In7AlAs8 in R3m, neutral In interstitial, 48-atom cell, from the pure elements by DFT (PBEsol) -> defect formation energy 2.26 eV
GeIO6Rb in P312, neutral interstitial Ge, 27-atom cell, from the pure elements by DFT (PBEsol) -> defect formation energy 0.35 eV
Ti2BN in Cmcm, neutral N vacancy, 32-atom cell, from the pure elements by hybrid DFT (HSE06) (remark: doubtful: it includes the strain energy of another functional's geometry) -> defect formation energy 3.57 eV
Au4Ga3La in P4/mmm, neutral Ga-on-Au antisite defect, 32-atom cell, from the pure elements by hybrid DFT (HSE06) (remark: doubtful: it includes the strain energy of another functional's geometry) -> defect formation energy 0.03 eV
InSb5Se4Te5, neutral Sb-on-Se antisite defect (site 1 of 4) in a sheet, 30-atom cell, from the pure elements by r2SCAN+D4+SOC (remark: doubtful: it includes the strain energy of another functional's geometry) -> defect formation energy 1.02 eV
YSc5Ga2N8 in Cm, neutral Ga vacancy (5-fold site), 48-atom cell, from the pure elements by DFT (PBEsol) -> defect formation energy 5.03 eV
Br3Ca3Sb in Pm-3m, neutral vacancy on the Ca sublattice, 28-atom cell, from the pure elements by hybrid DFT (HSE06) (remark: doubtful: it includes the strain energy of another functional's geometry) -> defect formation energy 4.79 eV
Al5AsIn2Sb6 in Imm2, neutral In-on-Al antisite defect (site 2 of 5), 28-atom cell, from the pure elements by DFT-LDA (remark: doubtful: it includes the strain energy of another functional's geometry) -> defect formation energy 0.07 eV